Formula & Space group & Case & Method & Remark & V/N [Å³ per atom] \\
\hline
trigonal Ac1 Co1 O6 Ru1 & P312, No. 149 & under biaxial strain of -3% in the (10$\bar{1}$0) plane & PET-OMat-S (machine-learned potential) & - & 13.0 \\
orthorhombic Bi3 O7 Pb1 & C222$_{1}$, No. 20 & - & DFT-PBEsol & - & 15.1 \\
Ta2Sn2S7Se & P3m1 & at 2 GPa & r²SCAN+D3(BJ)-ATM+SOC & - & 20.6 \\
orthorhombic Al1 Ga1 In1 N3 & Pmm2, No. 25 & Pmm2 site ordering, fraction of unlike pairs = 60% & MACE-MPA-0 (machine-learned potential) & - & 12.5 \\
orthorhombic Ag1 Fe2 Sb1 Te4 & Aem2, No. 39 & - & DFT (r2SCAN) & not the ground state & 31.7 \\
double perovskite LiLa$_{2}$TaO$_{6}$ & - & - & r²SCAN+D3(BJ)-ATM & - & 12.8 \\
tetragonal In4 O3 & I4/mmm, No. 139 & - & DFT (r2SCAN) & - & 16.4 \\
orthorhombic As1 Ca1 Cu4 Sb1 & Cmmm, No. 65 & - & MACE-MPA-0 (machine-learned potential) & - & 17.2 \\